{"compound": "InAl2N3", "space_group": "P-3m1", "method": "rMS-RPBEl", "calculated E_g^dir [eV]": 2.953}